Simulation summary

compound & space group & case & theory & remark & result \\
\hline
iridium cobalt germanide (IrCoGe2) & Fm-3m, No. 225 & (110) facet, d_slab = 4.2 Å & HSE06 hybrid DFT & doubtful: it includes the strain energy of another functional's geometry & E_surf 0.9 J/m² \\
intermetallic Ag3CuAl2 & - & slab cut parallel to the (110) plane, approximately 9 Å thick, indexed in the ordered unit cell, with Ir on the outermost Ag sites & DFT (PBEsol) & - & ⟨dNN⟩ 2.528 Å; out-of-plane distance between the outermost atoms 6.799 Å; shortest interatomic distance between a substituted site and the remainder of the film 2.325 Å \\
Zr4C3O & Cmmm, No. 65 & - & SevenNet-0 (machine-learned potential) & - & ΔHf -1.4 eV atom⁻¹ \\
Y6Sb5Se & C2/m, No. 12 & As substituting for Sb (site 2 of 3), 1/15 substitution & HSE06 hybrid DFT & - & electronic DOS in a window of about ±0.4 eV centered on the Fermi energy 0.183 states/eV per atom \\
zirconium tantalum carbide (ZrTaC2) & Pmmn, No. 59 & - & MACE-MPA-0 (machine-learned potential) & - & ΔHf -0.8 eV atom⁻¹ \\
In3GaSe3S & Pm & - & r2SCAN+D4 & - & ΔHf -0.7 eV atom⁻¹ \\
NaAgN2O4 & Fdd2, No. 43 & neutral N vacancy (site 2 of 2), 32 atoms/cell & mBEEF & - & total spin magnetic moment of the cell 1 μB; maximum spin magnetic moment on a single atom 0.447 μB \\
hafnium tungsten silicide (HfWSi) & Pnma, No. 62 & (100) facet, d_slab = 3.4 Å & r2SCAN meta-GGA & - & electronic DOS in a window of about ±0.2 eV centered on the Fermi energy 0.837 states/eV per atom \\
cobalt palladium hafnium germanide (Co3Pd3HfGe4) & Pm, No. 6 & - & WC & - & electronic DOS in a window of about ±0.4 eV centered on the Fermi energy 0.593 states/eV per atom \\
InGa3AlSb5 & Cm & (010) surface, 8.8 Å film & DFT (PBEsol) & - & CBM depth below vacuum 4.0 eV \\
intermetallic Sr3Pd7Al2 & R-3m, No. 166 & - & r2SCAN meta-GGA & - & electronic DOS in a window of about ±0.4 eV centered on the Fermi energy 0.369 states/eV per atom \\
intermetallic ZrAuCu & - & slab cut parallel to the (100) plane, ca. 8 Å thick, outermost gold exchanged for platinum & DFT (PBEsol) & - & ⟨dNN⟩ 2.680 Å; out-of-plane distance between the outermost atoms 6.697 Å; shortest interatomic distance between a substituted site and the remainder of the film 2.627 Å \\